First-principles data

compound & space group & case & functional & remark & result \\
\hline
trigonal Ru$_2$BiO$_6$ & P$\bar{3}$1m, trigonal & - & SevenNet-0 (machine-learned potential) & without LO-TO splitting & highest zone-center phonon frequency 512 cm⁻¹ \\
tetragonal Ca$_2$FePbO$_6$ & I4/m, tetragonal & - & PBEsol & not the ground state & formation energy -1.8 eV per atom \\
tetragonal Nb$_8$Si & I4/mmm, tetragonal & - & mBEEF & - & volume 17 Å³ per atom \\
monoclinic Ga$_4$SbAs$_3$ & Cm, monoclinic & uniaxial strain ∥ [001]: +3% & GFN1-xTB (tight binding) & - & energy relative to the unstrained cell 5.261 meV/atom; uniaxial stress, positive in tension 2.222 GPa \\
Ni5Co2Sn & I4/mmm & - & HSE06 & doubtful & volume 12 Å³ per atom \\
orthorhombic HfZrNi$_2$Au & Cmmm, orthorhombic & biaxially strained by +2% in the (001) plane & r²SCAN & - & lattice constant a 10.04 Å; lattice constant b 10.06 Å; lattice constant c 3.221 Å; density 11.93 g/cm³; mean distance to the nearest neighbour 2.602 Å; shortest distance from Hf to its first shell of neighbours 2.601 Å \\
PbCrF4 & C2/m & - & DD-r2SCANH & - & largest spin moment on one atom 3.773 μB \\
orthorhombic HfTi$_3$O$_8$ & Immm, orthorhombic & uniaxial strain ∥ [100]: -0.8% & PET-MAD-S 1.6 (machine-learned potential) & - & volume 11 Å³ per atom \\
trigonal Cs$_2$TcF$_6$ & P$\bar{3}$m1, trigonal & - & revTPSS & doubtful: it includes the strain energy of another functional's geometry & formation energy -2.4 eV per atom \\
rhombohedral germanium carbide & R3m, rhombohedral & at the lattice parameters of SiC & PBEsol & - & hole mass (harmonic mean over directions) 0.519 m_e \\
W2Ir3Co3 & P-6m2 & - & MS2 & - & net magnetic moment 0.5 μB per atom \\
tetragonal europium(III) oxyiodide & P4/nmm, tetragonal & - & HSE06+D3(BJ) & - & net magnetic moment 2.0 μB per atom \\